* Fe2Ni3Pt4 (C2/m), neutral iron vacancy defect, 36 atoms per supercell, pure elements as reference: MACE-MPA-0 (machine-learned potential) formation energy 1.79 eV
* Mg2Pd9W (P4/mmm), neutral antisite tungsten on the magnesium sublattice, 48 atoms per supercell, pure elements as reference: r2SCAN-L (remark: doubtful: it includes the strain energy of another functional's geometry) formation energy 1.25 eV
* Cd5ZnSe4Te2 (Cm), neutral Cd vacancy (site 5 of 5), 36-atom cell, from the pure elements: r²SCAN formation energy 3.32 eV
* CaPt4Ag (F-43m), neutral Pt vacancy, 24-atom cell, from the pure elements: BLYP (remark: doubtful: it includes the strain energy of another functional's geometry) formation energy 0.90 eV